Computed values

[r²SCAN] monoclinic Ga₂O₃, vacancy-Sn pair (V_O–Sn_Ga), charge +1, on the O site with 3 Ga at 1.84 to 1.94 Å and the Ga site with 4 O at 1.84 to 1.87 Å, atom: Sn with 3 O at 2.05 to 2.08 Å, part of the defect: Bader charge of Sn (ground state) = 1.42 e
[r²SCAN] ZnGaInO₄ (P2/m), Sn-N pair (Sn_In–N_O), Ga and Zn ordered in rows, charge 0, on the O site with 1 Ga at 1.94 Å and 3 In at 2.21 to 2.23 Å and the In site with 6 O at 2.17 to 2.23 Å, atom: Sn with 1 N at 2.09 Å and 5 O at 2.11 to 2.17 Å, part of the defect: Bader charge of Sn (ground state) = 2.41 e
[r²SCAN] Ru (P6₃/mmc), Sn on Ru's site at the top of the slip by 1/3[-12-10] on (10-10): Bader charge of Sn (on the site nearest the fault plane) = 0.60 e, distance from Sn to its nearest atom (on the site nearest the fault plane) = 2.589 Å, Bader charge of Sn (far from the fault) = 0.62 e, distance from Sn to its nearest atom (far from the fault) = 2.713 Å, relaxation volume (far from the fault) = 6.0 Å³
[r²SCAN] rutile SnO₂, C replacing O (C_O), charge state +2 (remark: the vacancy's electrons may be shared out unevenly): Bader charge of Sn (one atom 0.8 Å from the defect's centre) = 1.40 e, Bader charge of O (mean over 2 atoms 2.1 Å from the defect's centre) = -1.27 e, Bader charge of O (one atom 2.3 Å from the defect's centre) = -1.27 e, Bader charge of O (mean over 2 atoms 2.6 Å from the defect's centre) = -1.26 e, Bader charge of Sn (one atom 3.1 Å from the defect's centre) = 2.56 e, Bader charge of Sn (one atom 3.2 Å from the defect's centre) = 2.42 e
[r²SCAN] single Sn interstitial in amorphous sp² BN, q = +1, average of the lowest-energy sites of the cells (remark: the glass is a bond-switching model; charge or spin leaves the guest in some cells): Bader charge of Sn = 1.03 e, net spin moment = 1 μB
[r²SCAN] one excess Sn atom in organosilicate low-k dielectric (SiCOH) with 1/4 of bridges as CH₂, q = +1, average of the lowest-energy sites of the cells (remark: the glass is a bond-switching model): Bader charge of Sn = 0.85 e, net spin moment = 1 μB
[r2SCAN on r2SCAN+rVV10 geometries] gaseous bis(bis(trimethylsilyl)amido)tin (Sn(hmds)2), Sn atom (bonded to 2 N), gas phase, single molecule: Bader charge of Sn (ground state) = 1.16 e, Bader charge of Sn (with the core hole, counting its charge) = 1.50 e
[r2SCAN+rVV10] one Sn atom on free-standing single-layer h-BN with a tetravacancy (one N and its three neighbours) having 6 H-terminated rim atoms, one H each, at its adsorption site: Bader charge of Sn = 0.00 e, Hirshfeld moment of Sn = 1.68 μB, net spin moment = 2 μB, shortest Sn-N distance = 2.56 Å